First-principles data

ScAg4 intermetallic [I4/m, tetragonal], (110) surface plane, 9.2 Å film
functional: DFT-PBEsol
work function: 4.31 eV

calcium vanadium oxide CaV2O5 [Pmmn, orthorhombic], substitutional N on the O site (next to 1 V), 1 in 20
functional: r²SCAN+rVV10
remark: not the ground state
substitution energy: 3.25 eV

MnYGeO5 [P-1, triclinic], neutral Mn-site vacancy (site 1 of 2), 32-atom cell
functional: DFT-r2SCAN
mean outward shift of the defect site's first shell of neighbours: 0.152 Å
largest shift of a host atom: 0.356 Å

zirconium vanadium carbide Zr3V3C [Fd-3m, cubic], substitutional Mo on the vanadium site (site 1 of 2), 1 in 12
functional: DFT (LDA)
density of states within about 0.4 eV of the Fermi level: 1.178 states/eV per atom

orthorhombic GaLaO3 [Pnma, orthorhombic], substitutional Cd on the Ga site, 1 in 8
functional: vdW-DF-cx
remark: doubtful: the moment doesn't fit the electron count, so bands are partly filled on this k-mesh
net spin moment of the cell: 0.829 μB
largest spin moment on one atom: 0.110 μB

Y2Pd4Sn [R-3m]
functional: WC
remark: doubtful: it includes the strain energy of another functional's geometry
energy of formation: -0.81 eV per atom

hafnium titanium selenide Hf2TiSe6, neutral Ti-site vacancy in a sheet, 36-atom cell
functional: rMS-RPBEl
work function: 6.00 eV

MgTaRuCo [F-43m], Ni substituting for Co, 1 in 8
functional: DFT-r2SCAN
lattice constant a: 6.109 Å
mean distance from the doped site to its 8 nearest neighbours: 2.656 Å
change in volume per atom: 0.220 %

Pd13Cu3 intermetallic [Amm2, orthorhombic], neutral Cu-site vacancy (next to 1 Cu and 11 Pd), 32-atom cell
functional: DFT-PBEsol
density of states within about 0.4 eV of the Fermi level: 1.462 states/eV per atom

potassium barium bismuth oxide KBa2BiO5 [Immm, orthorhombic]
functional: MACE-MPA-0 (machine-learned potential)
volume: 19.9 Å³ per atom

δ′-SrSiO3
functional: r²SCAN+D4
calculated widest gap near the Fermi level: 5.534 eV
calculated gap between filled and empty levels: 5.534 eV

Lu5Ir2 intermetallic [C2/c, monoclinic], (110) surface plane, 11.6 Å film
functional: DFT-HSE06
calculated band gap: 0.00 eV